r2SCAN predicts that CsRb2SiF7 (P4/mbm, tetragonal) has a bulk/shear modulus ratio of 1.97, a longitudinal sound velocity of 3.55 km/s, a transverse speed of sound of 1.96 km/s, a Debye-averaged speed of sound of 2.18 km/s, a T_D of 251 K and a minimum lattice thermal conductivity of 0.62 W m⁻¹ K⁻¹.
r2SCAN+rVV10 gives Ba2AgBi (P4/mmm) a ΔE_f of -0.71 eV per atom.
r2SCAN predicts that K2TbTmO4 (P2/m, monoclinic) has a VB1–VB2 splitting of 0.00 eV.
r2SCAN gives NaYZn(SO4)3 (R3c) an in-plane (ab) hole effective mass of 2.5 m_e and an effective hole mass along the crystallographic c axis of 19 m_e.